Calculated properties

Au4Ag2Sr3 (C2/m) | r²SCAN | C_abs/V of a small sphere in water (400–700 nm): 29 μm²/μm³ | C_abs/V of a small sphere in water (700–1350 nm): 11 μm²/μm³
In2La6O (Fm-3m) | r²SCAN | log-log slope of magnetic moment versus volume: 3.00 | bulk modulus (K): 44.0 GPa